Simulation summary

crystal & space group & case & functional & remark & surface energy [J/m2] \\
\hline
(110)-oriented Co2Pt surface & I4/mmm, tetragonal & 3.7 Å thick film & HISS & doubtful: it includes the strain energy of another functional's geometry & 1.49 \\
(010)-oriented BaMnF4 surface & Cmc21, orthorhombic & 15.1 Å thick film & DFT-PBEsol & not the ground state & 0.32 \\
Mg4Ga2N & I41/amd & (110) surface, 7.5 Å film & DFT (LDA) & doubtful: it includes the strain energy of another functional's geometry & 1.26 \\
Ta5Fe & P4/mmm & (101) surface, 6.0 Å film & DFT-r2SCAN & - & 2.97 \\
(0001)-oriented NiGeO3 surface & R-3, rhombohedral & 18.2 Å thick film & CHGNet 0.3.0 (machine-learned potential) & - & 0.61 \\
(001)-oriented NiGe surface & P4/nmm, tetragonal & 19.2 Å thick film & DFT-HSE06 & doubtful: it includes the strain energy of another functional's geometry & 1.53 \\
(11-20)-oriented TlCdCrCl6 surface & P312, trigonal & 13.0 Å thick film & DFT-PBEsol & - & 0.25 \\
MgZr2Rh & P4mm & (110) surface, 4.6 Å film & WC & doubtful: it includes the strain energy of another functional's geometry & 1.65 \\